crystal & functional & shortest bond from adsorbate N to surface Cu [Å] & shortest bond from adsorbate O to surface Cu [Å] & longest C-N bond length within the adsorbate [Å] & C-C bond length within the adsorbate [Å] & C-O bond length within the adsorbate [Å] \\
\hline
CH$_3$NC(CH$_3$)(O)NCH$_3$ adsorbed on the Cu(111) surface & rev-vdW-DF2 & 1.99 & 1.88 & 1.52 & 1.53 & 1.36 \\